Simulation summary

bare m-HfO2(-111) surface, surface Hf atom (bonded to 6 O, and to Cl of the adsorbate; 1.3 Å below the adsorbate-free surface's top heavy atom; one of 3 alike) beside reacted SOCl2 (split into ClOS (on Hf and O) and Cl (on Hf)), surface coverage 0.76 nm⁻²; r²SCAN+rVV10 (remark: other products may be lower); shortest Hf–O bond 2.04 angstrom; largest bond length d(Hf–O) 2.19 angstrom; hafnium–chlorine bond distance to the adsorbate 2.63 angstrom